Computed values

amorphous In-Ga oxide (In:Ga = 1:5), In atom (bonded to 5 O and 1 H; to 5 O without the defect; 2.26 Å from the defect) at an O vacancy holding one H (charge +1; as H on metal; the missing O was bonded to 1 In and 2 Ga; nearest metals Ga at 1.8 Å, In at 2.3 Å, Ga at 3.0 Å, Ga at 3.6 Å and Ga at 3.7 Å) by DFT-r2SCAN (remark: such values missed their lab check, which had only other elements; a learned potential made the glass; includes a lasting rearrangement of the glass) → QCC C_Q for In-115 -299 MHz, η (EFG) 0.72
step MoO* → Mo* + O* on the Si-terminated Mo3Si(110) surface with a Si precoverage of 14.8 nm⁻², 1.35 nm² of surface per periodic cell by harmonic transition-state theory on rev-vdW-DF2 (remark: this method missed its lab check on clean surfaces' barriers; the surface itself rearranges; an adsorbed state may be short-lived; the layer has a lower arrangement that the search missed; the barrier may be too high, as the path starts above the reactants' lowest state; the saddle has no imaginary mode on a rigid slab; a lower path, on which other bonds change too, may exist) → log10 k_fwd (s⁻¹) at 200 °C 5.4, log10 k_fwd (s⁻¹) at 300 °C 6.7, log10 k_fwd (s⁻¹) at 400 °C 7.6
hydrolytic cleavage of the silicon–germanium bond of the SiGe model compound SiH(OH)2-GeH3 by H3O⁺ in aqueous acid, direct mechanism with no adduct intermediate, 3 additional explicit waters, etchant concentration 1 mol/L by ωB97M-V/SMD//B3LYP-D4 (remark: this method missed its lab check; probably too high, as the hydronium must stay beside the bond; ωB97M-V's barriers for Ge and SiGe are far above those from measured etch rates) → largest free energy barrier at 25 °C measured from the reactants or any preceding minimum 121.4 kJ/mol, per-bond log10 TST rate (rate in s⁻¹) for 1 M etchant at T = 25 °C -8.5, decimal logarithm of the second-order Eyring rate coefficient per bond in dm³ mol⁻¹ s⁻¹ at 25 °C and infinite dilution -8.5
nitrogen solute at the Σ7 CSL symmetric tilt boundary (321)[-111] in fcc copper, site of lowest segregation energy, one solute atom per 0.96 nm² by DFT-r2SCAN → r_min(N–Cu) measured from the solute 1.91 Å, QTAIM charge of the N solute -1.24 e, atomic volume of the N solute (Voronoi) 7.6 Å³
hydroxylated α-Al2O3(1-102), with 4.1 terminal OH and 4.1 bridging OH per nm², after replacing 8.2 OH per nm² by F, simulation cell with a 1.22 nm² cross-section parallel to the surface by r2SCAN+rVV10 (remark: a rebuilt layer, which a real surface needn't reach; from a provisional projection; the starting surface has a lower form) → ICOHP_avg,before of retained Al–O back bonds for surface Al that ends up bonded to 1 added F -4.61 eV, average Al-O back-bond ICOHP after surface modification (unbroken bonds, surface Al with 1 added F) -4.74 eV
NH2 adsorption on GaN(0001) with Cl coverage of three quarters relative to the top Ga atoms, associative (non-dissociative) adsorption at 0.95 nm⁻² by HSE06-D3//r2SCAN+rVV10 (remark: not checked against measurements; distant slab atoms move, so it may depend on the cell's size; the slab has an unscreened polarization field) → binding energy to the surface (negative if bound) -1.56 eV
BN (space group F-43m), recoiling N atom, bonded to 4 B, 184-atom cell at 0 K, kicked about 3° off [111], 68° from pointing at a bonded neighbour, on a line that passes 0.2 Å from the B atom 4.7 Å ahead, one trajectory after a recoil of 32.6 eV by PBEsol on r2SCAN geometries (remark: not checked against measurements) → excess energy of the relaxed damaged cell over the undamaged cell 13.91 eV
reaction Ni(tmeda)Cl2* + Si* → Ni(tmeda)Cl* + SiCl* on Ni/Si-terminated NiSi(010) (axes b < a < c), tmeda: tetramethylethylenediamine by harmonic transition-state theory on r2SCAN+rVV10//rev-vdW-DF2 (remark: the same calculation in rev-vdW-DF2 missed its lab check on barriers; a lower minimum lies just before the saddle; only an estimate, as no saddle converged; further bonds break past the saddle) → log10 of the forward rate coefficient in s⁻¹ per surface site at 200 °C, for unit coverages of the reactants 12.2, log10 of the forward rate coefficient in s⁻¹ per surface site at 300 °C, for unit coverages of the reactants 12.3, log10 of the forward rate coefficient in s⁻¹ per surface site at 400 °C, for unit coverages of the reactants 12.4
pristine Al(111), surface Al atom (bonded to 8 Al, and to O of the adsorbate; level with the adsorbate-free surface's top heavy atom; one of 2 alike) beside the adsorbed product of the step OMe* → O* + CH3* (earlier: OMe is adsorbed alone), surface concentration Γ = 0.91 nm⁻² by PBEsol ΔSCF on r2SCAN+rVV10 geometries (remark: its lab check passed, but had no case like this; the product may have lower forms) → binding energy of the Al 2p3/2 photoemission line (zero at the Fermi level, calibrated using one measured line) 73.10 eV, Al 2p3/2 core-level shift with respect to the substrate line 0.46 eV
clean m-WO3(001), etch step CF4(g) → CF3 (on 1 O) + F (on 1 W) (CF4 breaking its C-F bond), simulation cell with a 1.08 nm² cross-section parallel to the surface by HSE06-D3(BJ)//r2SCAN+rVV10 (remark: not checked against measurements; a lower path may exist) → ΔE‡ relative to the adsorbed state 3.05 eV, transition-state energy vs. reactants at infinite separation 2.80 eV, energy barrier of the back reaction from an intermediate 2.82 eV, overall activation barrier (maximum energy increase from any state to a subsequent one) 3.05 eV
SiO2 on the polar planes of GaN, Si atom (bonded to 3 O at 1.56 Å; 2.1 Å from the defect's centre; 3.9 Å into the amorphous SiO2 from the interface at the Ga face (0001) of GaN) at an O vacancy (charge +2; 2.5 Å into the amorphous SiO2 from the interface at the Ga face (0001) of GaN) in a stack by PBEsol ΔSCF on HSE06 geometries (remark: atoms' shifts narrowly missed their lab check; one small model of the interface; a bond of the stack has broken; this charge may be bound only by the small cell; a final state kept from drawing electrons into an empty level; the frozen core made Si's shifts 12% too large in test molecules) → ΔBE(Si 2p) vs. the interior mean of defect-free amorphous SiO2 1.99 eV, initial-state (IS) core-level shift ΔE_IS of Si 2p, with the mean binding energy inside the defect-free amorphous SiO2 taken as zero 2.27 eV, final-state relaxation component of the silicon 2p photoemission shift from the average line inside the amorphous SiO2 before the defect is introduced -0.28 eV
diamond (carbon), vanadium substitutional, spin-polarized, total moment 0 μB at charge state +1 and 1 μB at charge state 0 by DFT-r2SCAN → ΔQ (+1/0) 4.03 amu^½ Å, maximum ionic displacement between the +1 and 0 charge states 0.53 Å